At the r2SCAN+rVV10 level, P21/c-ZrO₂ (pinned to the (101) surface mesh of the polar phase at -1% biaxial strain, own lowest-energy film orientation) (remark: not checked against measurements; the monoclinic phase is strongly distorted) shows a mean static relative permittivity at constant strain of 36.6, a static permittivity normal to the film (at fixed strain, with its long axis at about 45° to the film's normal, its twofold axis in the film's plane and the normal within its acute angle) of 32.0, a ⟨ε∞⟩ of 4.87, a lowest principal low-frequency permittivity at constant strain, electronic plus ionic of 17.3, an intermediate principal low-frequency dielectric constant at constant strain, ionic plus electronic of 28.0 and a greatest principal value of the static relative permittivity tensor at zero strain change of 64.6.

According to RPBE, interstitial B at the metastable form of the coincidence interface of RuAl(110) with O-terminated α-quartz SiO2(0001) (A = 1.26 nm² per solute, coincidence lattice of 10:6 surface meshes, azimuthal rotation 0°, SiO₂ strained by 1.1% and -1%) (remark: not checked against measurements; an idealized interface, with no sites tried inside the SiO2; the partner has distorted; the clean interface may be only metastable; the host has moments that may be an artifact; the interface was relaxed in a higher electronic state) has a segregation energy of the most favorable segregation site, with respect to an interstitial site in bulk RuAl (negative for binding) of -1.40 eV.

At the transition-state theory on rev-vdW-DF2//r2SCAN+rVV10 level, the reaction Et2S → C2H5S* + C2H5* (Et2S = diethyl sulfide) on Ru(0001) (clean surface) (10 Pa gas pressure, 1.01 nm² cell) (remark: this method missed its lab check on sticking probabilities; a lower path may exist; with estimated vibrations) shows a log10 of the rate constant from the adsorbed state in s⁻¹ at 250 °C of 5.4.

According to r2SCAN + one-dimensional multiphonon theory with HSE06 coupling, N on a lattice site (N_Ge) in diamond-cubic germanium (total magnetic moment 0 μB for q = +1 and 1 μB for q = 0) (remark: other routes probably dominate; depends on where the coupling is taken; such values missed their lab check badly, and real capture can be far faster) has a hole capture cross section by direct multiphonon emission at room temperature for the defect in charge state 0 of 4.5e-20 cm².

At the PBEsol on rescaled r2SCAN geometries level, a free-standing 0.46 nm diameter [10-10] nanowire of WC (space group P-6m2) (8 atoms per repeat, as W4C4) (remark: partly reconstructed from the ideal cut) shows a smeared DOS at EF (Fermi level inside the gap) of 0.0011 states/(eV atom).

At the HSE06 on r2SCAN geometries level, a Ga atom (bonded to 5 O; 3.56 Å from the defect) at an O vacancy holding one H (charge +1; as H on metal; the missing O was bonded to 1 In and 2 Ga; nearest metals Ga at 1.8 Å, In at 2.2 Å, Ga at 2.9 Å, Ga at 3.4 Å and Ga at 3.6 Å) in amorphous 2:3:1 indium-gallium-zinc oxide (remark: such values missed their lab check; a learned potential made the glass; includes a lasting rearrangement of the glass) shows a C_Q(⁷¹Ga) of 11.0 MHz.

According to PBEsol, monoclinic (P21/c) HfO2 with Y on 6.25% of the cation sites and Nb on 6.25% of the cation sites (stress-free, one quasi-random Hf28Y2Nb2O64 cell) (remark: not checked against measurements) has a ΔE relative to the polar Pca2_1 phase of -52.9 meV per formula unit.

According to transition-state theory on rev-vdW-DF2//r2SCAN+rVV10, the reaction Ru(PhEt)(Et-chd) → Ru(PhEt)* + Et-chd* (Ru(PhEt)(Et-chd) = (1-ethyl-1,4-cyclohexadiene)(ethylbenzene)ruthenium) at a full inhibitor layer of butylphosphonic acid (bound by BuPO3H2 → PC4H10O3* + ½ H2; 5.6 per nm²), less one molecule per cell, on clean TiN(100) surface (10 Pa gas pressure, 1.78 nm² cell) (remark: not checked against measurements; a surface atom is drawn up, over an unknown barrier; from a constrained structure, not a true saddle; its electronic state is in doubt; the final products' energy is unknown; with estimated vibrations) has a log10 of net reaction events per site per second at 150 °C, disregarding competing reactions of -101.6, a log10 of net reaction events per site per second at 250 °C, disregarding competing reactions of -82.5 and a log10 of net reaction events per site per second at 350 °C, disregarding competing reactions of -69.4.

At the HSE06 on r2SCAN geometries level, an In atom (with a share of the trapped electrons; neighbours O at 2.11, 2.15, 2.27 and 2.45 Å; nearest metal Ga at 2.71 Å; 1.77 Å from the defect) at an O vacancy holding one H (charge -1; as H on metal; the missing O was bonded to 1 In, 1 Ga and 1 Zn; nearest metals Ga at 1.4 Å, In at 1.8 Å, Zn at 2.2 Å, In at 3.2 Å and Zn at 3.3 Å) in amorphous 4:2:3 indium-gallium-zinc oxide (remark: such values missed their lab check, which had only other elements; a learned potential made the glass; it may ionize in a larger cell; metals trap two of the electrons, and in HSE06 such forms are almost never as stable as charge +1) shows a ¹¹⁵In NQCC (C_Q) of -416 MHz and an electric-field-gradient (EFG) asymmetry η of 0.21.

According to r2SCAN with HSE06 band edges, Pt on Ti's site in anatase TiO2 (space group I41/amd) (remark: a charge may not be stable) has a ZPL of the conduction-band-to-defect transition (initial charge state +1) of 2.33 eV, an E_rel (e⁻ capture at q = +1) of 0.56 eV, a mean phonon energy of the q → q − 1 electron-capture transition with q = +1 of 86 meV, a lower limit on the Huang–Rhys factor for electron capture by a center of charge +1 of 6.5, a classical energy barrier to non-radiative electron capture by the defect in charge state +1 of 1.41 eV and an emission FWHM at room temperature for electron capture in charge state +1 of 0.54 eV.

At the scalar-relativistic ωB97M-V level, a single gas-phase pair of neutral Al and Xe atoms (lowest electronic state found, unrestricted calculation) (remark: unlike r2SCAN's) shows a net number of unpaired spins at a separation of 0.45 Å of 3.

According to r2SCAN+rVV10, the anatase polymorph of TiO₂ (strained (001) film, lattice-matched in plane to SrVO₃, I41/amd structure) (remark: not checked against measurements) has an average Ti–ligand bond length of 1.953 Å, a shortest Ti bond length of 1.945 Å, an effective coordination number of Ti of 6, a largest deviation of Ti from its ideal lattice site of 0.00 Å and a largest deviation of O from its ideal lattice site of 0.02 Å.

At the r2SCAN level, heavily doped β-Ga₂O₃ (C2/m) in which Zr occupies 1.67% of the Ga positions (N_Zr = 6.3×10²⁰ cm⁻³) (charge-neutral periodic doping, site bonded to 6 oxygen atoms, cell fixed to the undoped r2SCAN lattice, no spin-orbit interaction) (remark: the same calculation in HSE06 missed its lab check) shows an a-axis optical mass m*_opt (undoped host, rigid bands, same electron concentration) of 0.398 mₑ, an electron optical effective mass along b from the rigid bands of the pristine host at equal carrier density of 0.391 mₑ and a c*-axis optical effective mass of the pure host with the Fermi level rigidly shifted to give the same electron density of 0.382 mₑ.

According to r2SCAN+rVV10, clean RuAl(110) with adsorbed TaCl₅ (molecular adsorption, coverage 1.00 nm⁻²) (remark: at best metastable, as a reacted form is lower in r2SCAN+rVV10) has an adsorption-induced deformation energy of the surface of 0.77 eV, an adsorbate strain energy (distortion/interaction analysis) of 2.17 eV, an interaction energy between the distorted adsorbate and distorted surface of -6.48 eV, an adsorption energy contribution from nonlocal vdW correlation of -0.76 eV, a change in zero-point energy upon adsorption of 0.02 eV and a highest harmonic wavenumber of the adsorbate of 337 1/cm.

According to transition-state theory with Eckart tunneling on PW6B95-D3(BJ)//ωB97X-D3(BJ), Si(CH₃)₃(N(CH₃)₂) + AlCl₃ → SiCl(CH₃)₂(N(CH₃)₂) + Al(CH₃)Cl₂ (gas phase, ligand exchange) (remark: not checked against measurements; the pair may be trapped as a complex) has a log10 k at 100 °C (high-pressure limit, k in cm³ molecule⁻¹ s⁻¹) of -22.2, a log10 k at 200 °C (high-pressure limit, k in cm³ molecule⁻¹ s⁻¹) of -20.8, a log10 k at 300 °C (high-pressure limit, k in cm³ molecule⁻¹ s⁻¹) of -19.8 and a log10 k at 400 °C (high-pressure limit, k in cm³ molecule⁻¹ s⁻¹) of -19.1.

According to r2SCAN, a periodically ordered alloy containing 1 C_N per 8 N lattice sites in aluminium nitride (space group P6₃mc) (wurtzite structure, neutral Al8N7C cell of symmetry Cm, in shear on (10-10) along [-12-10], other stresses relaxed) (remark: the cell distorts with no load, and only one orientation of that was followed) has a cell magnetic moment M_tot (16 atoms, 0% shear strain) of 1 μB, a cell magnetic moment M_tot (16 atoms, 1.4% shear strain) of 1 μB, a cell magnetic moment M_tot (16 atoms, 3.5% shear strain) of 1 μB, a cell magnetic moment M_tot (16 atoms, 7% shear strain) of 1 μB, a cell magnetic moment M_tot (16 atoms, 10.5% shear strain) of 1 μB and a cell magnetic moment M_tot (16 atoms, 14% shear strain) of 1 μB.

At the HSE06 on r2SCAN geometries level, an O atom (bonded to 1 In, 1 Ga and 1 Zn; 3.09 Å from the defect) at interstitial H (charge +1; as a hydroxyl; nearest metals Zn at 2.3 Å, In at 2.5 Å, In at 2.6 Å, Ga at 2.8 Å and Zn at 3.0 Å) in InGaZnO₄ (amorphous) (remark: such values missed their lab check; a learned potential made the glass) shows a ¹⁷O quadrupolar coupling constant C_Q of 5.51 MHz.

According to HSE06 on r2SCAN geometries, an O atom (bonded to 2 In, 1 Ga and 1 Zn; 3.36 Å from the defect) at interstitial H (charge +1; as a hydroxyl; nearest metals Zn at 2.5 Å, Zn at 2.6 Å, In at 2.8 Å, Zn at 2.8 Å and Zn at 2.9 Å) in amorphous 1:1:2 indium-gallium-zinc oxide (remark: such values missed their lab check; a learned potential made the glass) has a ¹⁷O quadrupolar coupling constant C_Q of 3.30 MHz.

According to r2SCAN, B27-titanium monoboride (structure optimized with r2SCAN, axes chosen so that a > c > b) has a Sharvin conductance per unit area through the (001) plane of 0.557 ×10¹⁵ S/m², a Sharvin conductance per unit area through the (100) plane of 0.510 ×10¹⁵ S/m², a Sharvin conductance per unit area through the (010) plane of 1.02 ×10¹⁵ S/m², a Sharvin conductance per unit area through the (110) plane of 0.941 ×10¹⁵ S/m², a Sharvin conductance per unit area through the (101) plane of 0.532 ×10¹⁵ S/m² and a Sharvin conductance per unit area through the (011) plane of 0.896 ×10¹⁵ S/m².

At the DD-PBE0 level, interstitial H in amorphous In-Zn oxide (In:Zn = 2:1) (168-atom sample no. 7) (remark: a learned potential made the glass; the activation energy is too high, to judge by measurements) shows an effective long-range hopping barrier with the deepest site as energy zero, charge +1 of 1.40 eV.

According to binary-encounter-Bethe (BEB) theory on Hartree-Fock orbitals with an ωB97M-V threshold, gaseous SnH2Cl2 (name: dichlorodihydridotin) (remark: not checked against measurements) has an electron impact energy at maximum σ_ion of 66 eV.

At the RPBE + a Boltzmann size-effect model level, MgCu4In (space group F-43m) (averaged over orientations, single crystal with fully diffuse surfaces) (remark: not checked against measurements; its bulk resistivity comes from a calculation that missed its lab check) shows a ρ(295 K) of a square wire, w = h = 5 nm of 27.5 μΩ·cm, a ρ(295 K) of a square wire, w = h = 10 nm of 18.6 μΩ·cm, a ρ(295 K) of a square wire, w = h = 20 nm of 14.0 μΩ·cm and a ρ(295 K) of a square wire, w = h = 50 nm of 11.4 μΩ·cm.

At the ωB97X-D3(BJ) level, gaseous IrMe2⁻ (singlet, anion of: dimethyliridium) (remark: a ground state's spin is unsure) shows a zero-point energy correction of 1.878 eV.

According to r2SCAN, Sb incorporated on the Ga sublattice (Sb_Ga) in zinc-blende gallium(III) arsenide (space group F4̄3m) (in the q = +2 charge state) has an isotropic on-site force constant of Sb of 11.5 eV/Å².